Calculated properties

periclase (MgO), gallium at the magnesium position neighboring interstitial hydrogen (Ga_Mg–H_i), charge -1, spin 1/2, about C3v symmetry, nucleus: Mg with 6 O at 1.94 to 2.13 Å, 4.21 Å from the atom with the most spin, mean of 3 alike; DD-PBE0 on HSE06 geometries (remark: this charge is never the stable one); ²⁵Mg quadrupolar coupling constant CQ: -9.92 MHz; Voronoi spin population of the atom: 0.003 electrons